DFT results

rock-salt InN (Fm-3m); GGA-PBEsol (remark: doubtful: so small a gap may close between the k-points); theoretical electronic band gap 0.04 eV [experimental value: InN (P63mc): band gap 0.7 eV (approximate)]
B1 lead telluride, -1% biaxial strain in the (110) plane; GGA-PBE; theoretical electronic band gap 0.69 eV [experimental value: unstrained PbTe (cubic, Fm-3m): band gap 0.31 eV (298 K)]